DFT results

LDA+SOC gives C7Ge8Si (P3m1) (at 0.5 GPa) a DOS within ~0.4 eV of EF of 0.244 states/eV per atom.
r2SCAN meta-GGA predicts that CoLi3Ni12 (P4/mmm) has a DOS within ~0.4 eV of EF of 0.847 states/eV per atom, a spin polarization P close to the Fermi level of -64.02 %, an arithmetic mean of the Voigt and Reuss shear moduli of 74.43 GPa, a Hill-averaged Young's modulus of 193.5 GPa, a C11 of 214.5 GPa and a C12 of 134.8 GPa.
GAM gives HoSe (holmium monoselenide) (I4/mmm) (under uniaxial strain of +3% in the [100] direction, other dimensions fixed) a DOS within ~0.4 eV of EF of 3.699 states/eV per atom and a maximum spin magnetic moment on a single atom of 3.086 Bohr magnetons.
r²SCAN-L gives Au3CuSn3 (R-3) a DOS within ~0.4 eV of EF of 0.348 states/eV per atom.
r²SCAN+SOC predicts that Hf2Nb3MoN6 (Amm2) has a DOS within ~0.4 eV of EF of 0.326 states/eV per atom.
r2SCAN meta-GGA gives Au5Cr (C2/m) (+2% axial strain in the [001] direction) a DOS within ~0.4 eV of EF of 0.341 states/eV per atom and a maximum spin magnetic moment on a single atom of 3.903 Bohr magnetons.
r²SCAN+rVV10 predicts that Ge4Pd (P3_121) (remark: doubtful: the average over energy may be far from the value at the Fermi level itself, and can even change the other way) has a DOS within ~0.4 eV of EF of 0.319 states/eV per atom.
HSE12s predicts that CoFe4MnNi2Pt4 (P4mm) has a DOS within ~0.4 eV of EF of 0.297 states/eV per atom, a spin polarization P close to the Fermi level of -31.11 % and a maximum spin magnetic moment on a single atom of 4.218 Bohr magnetons.